Sc3Au4C (Immm, No. 71) by r2SCAN → largest atomic magnetic moment 0.24 Bohr magnetons, net magnetization 0.08 T, magnitude of the spin polarisation of the Fermi-level density of states 1 %, ferromagnetic stabilization energy relative to the lowest competing magnetic order 68 meV per magnetic atom
Ni3O4 (Cmmm, No. 65) by r²SCAN+U → largest atomic magnetic moment 1.66 Bohr magnetons, net magnetization 0.00 T, ferromagnetic stabilization energy relative to the lowest competing magnetic order -105.4 meV per magnetic atom
CuMnOF2 (P1, No. 1) by r²SCAN+rVV10 → largest atomic magnetic moment 3.95 Bohr magnetons, net magnetization 0.75 T, ferromagnetic stabilization energy relative to the lowest competing magnetic order 8 meV per magnetic atom
NiRuOF6 (Cm, No. 8) by r²SCAN+U (remark: the magnetic order is undecided) → largest atomic magnetic moment 1.70 Bohr magnetons, net magnetization 0.09 T, ferromagnetic stabilization energy relative to the lowest competing magnetic order -12 meV per magnetic atom
Fe2NiPd (I-4m2) by r2SCAN → largest atomic magnetic moment 3.18 Bohr magnetons, net magnetization 1.69 T, magnitude of the spin polarisation of the Fermi-level density of states 70 %, ferromagnetic stabilization energy relative to the lowest competing magnetic order 109 meV per magnetic atom
Y2Co15Zn2 (R-3m, No. 166) by r2SCAN → largest atomic magnetic moment 1.90 Bohr magnetons, net magnetization 1.19 T, magnitude of the spin polarisation of the Fermi-level density of states 58 %, ferromagnetic stabilization energy relative to the lowest competing magnetic order 137 meV per magnetic atom
Y2NiReO6 (P21/c, No. 14) by r2SCAN → largest atomic magnetic moment 1.56 Bohr magnetons, net magnetization 0.10 T, ferromagnetic stabilization energy relative to the lowest competing magnetic order -107 meV per magnetic atom
NiVO(AsO4) (C2/c, No. 15) by r²SCAN+U (remark: the magnetic order is undecided) → largest atomic magnetic moment 1.71 Bohr magnetons, net magnetization 0.50 T, ferromagnetic stabilization energy relative to the lowest competing magnetic order 0.0 meV per magnetic atom
α-MnTe by r2SCAN → largest atomic magnetic moment 4.38 Bohr magnetons, net magnetization 0.00 T, ferromagnetic stabilization energy relative to the lowest competing magnetic order -151 meV per magnetic atom [experiment: ordered moment = 5 μB (NiAs type, for Mn)]
Sr2FeCuP2F2 (Pccm) by r2SCAN → largest atomic magnetic moment 2.82 Bohr magnetons, net magnetization 0.00 T, ferromagnetic stabilization energy relative to the lowest competing magnetic order -336 meV per magnetic atom
CaCo4B (P6/mmm, No. 191) by r2SCAN → largest atomic magnetic moment 2.09 Bohr magnetons, net magnetization 0.00 T, magnitude of the spin polarisation of the Fermi-level density of states 0.0 %, ferromagnetic stabilization energy relative to the lowest competing magnetic order -18 meV per magnetic atom
Mn2CrF6 (P42/mnm, No. 136) by r²SCAN+U → largest atomic magnetic moment 4.22 Bohr magnetons, net magnetization 0.00 T, ferromagnetic stabilization energy relative to the lowest competing magnetic order -12 meV per magnetic atom
Co2MnO4 (Fd-3m, No. 227) by r²SCAN+U → largest atomic magnetic moment 3.92 Bohr magnetons, net magnetization 0.00 T, ferromagnetic stabilization energy relative to the lowest competing magnetic order -18 meV per magnetic atom [experiment: saturation moment per atom = 0.0057 μB (spinel)]
beta-TiCl3 (P63/mcm, No. 193) by HSE06+D3 → largest atomic magnetic moment 0.69 Bohr magnetons, net magnetization 0.00 T
AgFeCl6 (P-1) by r²SCAN+rVV10 → largest atomic magnetic moment 3.96 Bohr magnetons, net magnetization 0.00 T, ferromagnetic stabilization energy relative to the lowest competing magnetic order -8 meV per magnetic atom
La2NiOsI (P-6m2) by r2SCAN → largest atomic magnetic moment 0.05 Bohr magnetons, net magnetization 0.04 T, magnitude of the spin polarisation of the Fermi-level density of states 23 %, ferromagnetic stabilization energy relative to the lowest competing magnetic order 2 meV per magnetic atom